crystal & space group & functional & volume per atom [Å3/atom] \\
\hline
SrLaPt2Zn2 & P-3m1 & r²SCAN & 23.1 \\